TiGeSb (P4/nmm, no. 129) | r2SCAN meta-GGA | ρ_calc 7.13 g/cm^3 | energy relative to the most stable decomposition products -3 meV atom⁻¹ | E_coh per atom 4.15 eV per atom | DOS at E_F 0.41 per eV per atom
Pd4Sr3H12 (P4/mmm, no. 123) | r2SCAN meta-GGA | ρ_calc 5.57 g/cm^3 | energy relative to the most stable decomposition products 24 meV atom⁻¹ | E_coh per atom 3.07 eV per atom | DOS at E_F 0.14 per eV per atom
Co2ScB2 (I4/mmm, no. 139) | r2SCAN meta-GGA | ρ_calc 6.07 g/cm^3 | energy relative to the most stable decomposition products -12 meV atom⁻¹ | E_coh per atom 5.73 eV per atom | DOS at E_F 0.36 per eV per atom
Ta2TiN5 (Cmcm, no. 63) | r2SCAN meta-GGA | ρ_calc 7.97 g/cm^3 | energy relative to the most stable decomposition products 240 meV atom⁻¹ | E_coh per atom 6.65 eV per atom | DOS at E_F 0.43 per eV per atom
W3TeO12 (P1) | r2SCAN meta-GGA | ρ_calc 7.16 g/cm^3 | energy relative to the most stable decomposition products 15 meV atom⁻¹ | E_coh per atom 5.72 eV per atom
1T-VS2 | r2SCAN meta-GGA | ρ_calc 3.45 g/cm^3 | E_coh per atom 4.54 eV per atom | DOS at E_F 0.13 per eV per atom
Ru4Si3 (Pnma, no. 62) | r2SCAN meta-GGA | ρ_calc 9.13 g/cm^3 | energy relative to the most stable decomposition products 11 meV atom⁻¹ | E_coh per atom 6.15 eV per atom | DOS at E_F 0.39 per eV per atom
Co31CrSi15B (Pm, no. 6) | r2SCAN meta-GGA | ρ_calc 7.67 g/cm^3 | E_coh per atom 4.98 eV per atom | DOS at E_F 0.533 per eV per atom